- Sc2Nb2CN3 (R-3m), -2% biaxial strain in the (0001) plane: PET-MAD-S 1.6 (machine-learned potential) strain-induced change in total energy 13.14 meV per atom, average in-plane stress (σxx + σyy)/2 (tensile > 0) -9.258 GPa
- titanium monosilicide (Cmmm), [001] axis strained uniaxially by -1.6%: DFT (PBE) (remark: doubtful) strain-induced change in total energy 1.931 meV per atom
- arsenopyrite (iron sulfarsenide), -1.5% equibiaxial strain in (001): DFT (PBEsol) strain-induced change in total energy 8.476 meV per atom, average in-plane stress (σxx + σyy)/2 (tensile > 0) -6.725 GPa
- PtTiSi (Pnma), +2.4% equibiaxial strain in (100): DFT (PBE) strain-induced change in total energy 16.44 meV per atom, average in-plane stress (σxx + σyy)/2 (tensile > 0) 7.258 GPa
- Pt3S2Se4 (C2/m), -2.4% biaxial strain in the (001) plane: PBE+D3(BJ) strain-induced change in total energy 13.61 meV per atom, average in-plane stress (σxx + σyy)/2 (tensile > 0) -4.740 GPa
- Mo₃WS₆Se₂ (Cm), +3% equibiaxial strain in (100): PET-OMAD-S+D3(BJ) (machine-learned potential) strain-induced change in total energy 25.31 meV per atom, average in-plane stress (σxx + σyy)/2 (tensile > 0) 7.668 GPa
- ZnCd5Te6 (P31m), -1% biaxial strain in the (0001) plane: WC strain-induced change in total energy 1.375 meV per atom, average in-plane stress (σxx + σyy)/2 (tensile > 0) -0.757 GPa
- Ni₃CoSi₈ (P4/mmm), under +3.38% shear between [110] and [001]: GFN1-xTB (tight binding) (remark: doubtful: it relaxed to a cell whose proportions differ from the given one's by over 8%) strain-induced change in total energy 0.853 meV per atom, shear component of the stress tensor 0.495 GPa
- BiSn (I4̄m2), +2.4% equibiaxial strain in (100): DFT (PBE) (remark: doubtful) strain-induced change in total energy 4.783 meV per atom
- K2NiF4-type ZrBa₂O₄, [110] axis strained uniaxially by +1.5%: RPBE (remark: doubtful: it includes the strain energy of another functional's geometry) strain-induced change in total energy 0.068 meV per atom
- rhombohedral perovskite lanthanum aluminum oxide, +2% equibiaxial strain in (112̄0): CHGNet 0.3.0+D3(BJ) (machine-learned potential) strain-induced change in total energy 8.759 meV per atom, average in-plane stress (σxx + σyy)/2 (tensile > 0) 6.269 GPa
- GaAl₂P₃ (Cc), +3% equibiaxial strain in (001): GFN1-xTB (tight binding) strain-induced change in total energy 17.16 meV per atom, average in-plane stress (σxx + σyy)/2 (tensile > 0) 4.034 GPa